CaNi4P2 [P42/mnm] by r²SCAN => net moment 0.00 μB/atom
Ga2ZnGeN4 [I-42m] by strained cells' levels (r2SCAN, without spin-orbit coupling) => electrons' deformation potential 6.6 eV
Co2Ge3O8 [Pmn21], (001) surface plane by r²SCAN (remark: may be polar) => surface energy 0.84 J/m2
Ga3PtCa [I4mm] by r²SCAN => volume 19.3 Å³/atom
ZrAg2Cs2Se4 [C222] by HSE => calculated band gap 2.74 eV
AlB [R3m] by r²SCAN => shear modulus 82 GPa, Young's modulus 206 GPa
Ag2AuF [R3m] by r²SCAN => energy of formation -0.64 eV/atom
SmBa2SbO6 [Fm-3m] by HSE (remark: 4f levels left out) => calculated least direct gap 5.80 eV
triclinic TaBiO4 by r²SCAN => electronic permittivity by r2SCAN 5.61
α-MnO2 by HSE => birefringence at 193 nm on HSE06's bands 0.502, refractive index at 193 nm on HSE06's bands 1.91
MoSc5N6 [C2/m], (10-1) surface plane by r²SCAN => work function 2.71 eV
TbTe [Fm-3m], wavelength: 532, thickness: 10 by GGA-PBEsol => least plasma energy over polarisations 5.99 eV, ratio of the second-greatest to the greatest of the three principal plasma energies 1, reflectance at 532 nm 17 %, plasmonic quality −ε1/ε2 at 532 nm 0.00, lightness L* 54, redness a* 18
SnSc2Te4 [R-3m] by r2SCAN+rVV10 => shear modulus 19 GPa, Young's modulus 47 GPa
LiCa3Ga3 [C2/m] by r²SCAN => volume 24.8 Å³/atom
Sc5P4Se [I4/m] by r²SCAN => phonon-limited resistivity at 300 K along the best direction in r2SCAN 13.97 μΩ cm
CuHg2GaSe4 [I-4] by HSE => calculated band gap 0.49 eV
Y3PbN2 [P63/mmc], (10-10) surface plane by r²SCAN => work function 2.83 eV
Cr5B3 [I4/mcm], (114) surface, no spin by r²SCAN => surface energy 3.71 J/m2
LuCu6In6 [Immm] by r2SCAN, from the optical spectrum => plasma energy of the free electrons 5.33 eV
β-Ga2Se3 [Cc] by r2SCAN+rVV10 => energy of formation -0.69 eV/atom; vs experiment: Ga2Se3 (phase not stated): formation enthalpy -406 kJ/mol
Ce3GeTe2 [C2/m] by r²SCAN => calculated band gap 0.00 eV
ordered Cd0.5Zn0.5Te [I-42d] by AMSET without the carriers' screening of phonons (r2SCAN's bands fitted to HSE06's, with spin-orbit coupling) => mobility of holes at 900 K by AMSET 20 cm²/(V s), peak power factor with holes at 900 K by AMSET 16.2 μW/(cm K²), Seebeck coefficient with 10¹⁹ holes per cm³ at 900 K by AMSET 421 μV/K, peak figure of merit with holes at 900 K for an assumed lattice 0.86, mobility of holes at 900 K by AMSET along the second-best axis 19 cm²/(V s), rate at which polar phonons scatter holes in the pure crystal at 900 K 144.7 per ps
FeSi [Pm-3m], (221) surface plane, no spin by r²SCAN => surface energy 2.39 J/m2
ordered Hf2.5Zr0.5C2 [C2/m] by r²SCAN => net moment 0.00 μB/atom
Ga3Rh2Sr [Cmcm] by r²SCAN => energy of formation -0.73 eV/atom
VMn2O5 [C2/c] by HSE => calculated band gap 1.56 eV
Er2CTe [P63/mmc] by HSE (remark: 4f levels left out) => calculated band gap 0.00 eV
Cd4Y [I4/m] by r2SCAN+rVV10 => volume 22.6 Å³/atom
SrAg3O4 [Pm-3n] by r2SCAN, with independent particles => film's extinction coefficient k at 248 nm 1.12, film's refractive index n at 248 nm 2.05
Ba2CaCuV2F14 [C2/c] by r2SCAN+U => volume 13.7 Å³/atom
LaSbO4 [P21/c], (012) surface plane by r²SCAN => surface energy 1.06 J/m2
Al3FeSc4 [Im-3m] by r²SCAN => energy of formation -0.35 eV/atom